Calculated properties

- ScW2Al4 (I4/mmm): MS2 formation energy -0.25 eV/atom
- LaRu2In2C (P4/mmm): r2SCAN+SOC formation energy -0.25 eV/atom
- Al5N2PAs2 (R3m): LDA (remark: doubtful: it includes the strain energy of another functional's geometry) formation energy -0.70 eV/atom
- Na2POF5 (Imm2): HSE06 formation energy -2.66 eV/atom
- Y2TeH4 (R-3m): AM05 formation energy -0.83 eV/atom
- VBiTe (Pmn21): SevenNet-0 (machine-learned potential) (remark: not the ground state) formation energy -0.08 eV/atom
- GaAl4P2As3 (I-4m2): r2SCAN formation energy -0.63 eV/atom
- TaB4 (P63/mmc): RPA@r2SCAN formation energy -0.23 eV/atom
- AgCdInSe3 (Cm): r2SCAN formation energy -0.60 eV/atom
- Cu2HgI4 (copper(I) tetraiodomercurate(II)) (P-42m): PET-OMAD-S (machine-learned potential) formation energy -0.35 eV/atom
- RbSbO2 (C2/c): PBEsol formation energy -1.53 eV/atom
- Sc4Ta4Sn3Ge (I4mm): r2SCAN+SOC formation energy -0.48 eV/atom
- Pb2CdTeO6 (Fm-3m): r2SCAN formation energy -1.26 eV/atom
- LiInZrSe3 (P21/m): r2SCAN formation energy -1.20 eV/atom
- W3Ta (Pmm2): PBEsol formation energy 0.09 eV/atom
- InAlPAs (P-4m2): PBEsol formation energy -0.34 eV/atom
- Pb2HfOS3 (Immm): LAK formation energy -1.56 eV/atom
- ordered Sr0.5Ca0.5F2 (I41/amd): HSE06 formation energy -4.07 eV/atom
- ordered In0.2Ga0.8P (Imm2): PBEsol formation energy -0.36 eV/atom
- CrNbC2 (Pmm2): r2SCAN+rVV10 formation energy 0.02 eV/atom
- SrCa3Au4As4 (C2/m): LDA (remark: doubtful: it includes the strain energy of another functional's geometry) formation energy -0.91 eV/atom
- Ti3InN (Pm-3m): PET-OMat-S (machine-learned potential) formation energy -0.89 eV/atom
- HfNiGe (Pnma): LDA formation energy -0.82 eV/atom
- Mg4TeO7 (R3): rMS-RPBEl formation energy -1.25 eV/atom
- BaSn3Te4 (Pm-3m): PET-OMAD-S (machine-learned potential) formation energy -0.59 eV/atom
- HfSn3SSe7 (P3m1): optB88-vdW formation energy -0.60 eV/atom
- Ga4TeSe2S (Pm): MACE-MPA-0+D3(BJ) (machine-learned potential) formation energy -0.55 eV/atom
- Hf2TiS6 (R-3): optB86b-vdW (remark: doubtful: it includes the strain energy of another functional's geometry) formation energy -1.65 eV/atom
- Sc2ZrPdCu2Al3 (Amm2): AM05 formation energy -0.56 eV/atom
- CuPO2 (I-42d): HSE06 (remark: doubtful: it relaxed to a cell whose proportions differ from the given one's by over 8%) formation energy -0.24 eV/atom
- LaHBrI (R3m): rVV10 formation energy -1.71 eV/atom
- BeMgCd2Se4 (P-42m): PBEsol formation energy -0.75 eV/atom